Computed values

GaCrF6 (space group R-3) by r²SCAN -> calculated smallest direct gap 3.10 eV
AlOF (space group Pmmn) by HSE06 -> calculated smallest direct gap 7.72 eV